Computed values

When ScMgIr in I4mm, No. 107 is calculated with r²SCAN, the R at λ = 450 nm is 44 %, the R at λ = 550 nm is 45 %, the R at λ = 633 nm is 48 % and the R at λ = 650 nm is 50 %.

When Tl₅Cu₁₄Se₁₀ in C2/m, No. 12 is calculated with r²SCAN, the R at λ = 450 nm is 37 %, the R at λ = 550 nm is 37 %, the R at λ = 633 nm is 37 % and the R at λ = 650 nm is 38 %.

When Ca₃LaB₂₄ in Cmmm, No. 65 is calculated with r²SCAN, the R at λ = 450 nm is 31 %, the R at λ = 550 nm is 27 %, the R at λ = 633 nm is 22 % and the R at λ = 650 nm is 21 %.

We ran r²SCAN on Sc₄TeSe₂ in Cmcm, No. 63 and found that its R at λ = 450 nm is 37 %, its R at λ = 550 nm is 51 %, its R at λ = 633 nm is 54 % and its R at λ = 650 nm is 54 %.

We ran r²SCAN on Mg₄Pt₁₅Al in P4/mmm, No. 123 and found that its R at λ = 450 nm is 66 %, its R at λ = 550 nm is 65 %, its R at λ = 633 nm is 61 % and its R at λ = 650 nm is 61 %.

When Sc₆FeSb₂ in P-62m, No. 189 is calculated with r²SCAN, the R at λ = 450 nm is 40 %, the R at λ = 550 nm is 43 %, the R at λ = 633 nm is 45 % and the R at λ = 650 nm is 46 %.

We ran r²SCAN on KZn₂Ge₂ in I4/mmm, No. 139 and found that its R at λ = 450 nm is 52 %, its R at λ = 550 nm is 50 %, its R at λ = 633 nm is 41 % and its R at λ = 650 nm is 39 %.

When Y3TiGa12 in P4/mmm is calculated with r²SCAN, the R at λ = 450 nm is 66 %, the R at λ = 550 nm is 66 %, the R at λ = 633 nm is 66 % and the R at λ = 650 nm is 66 %.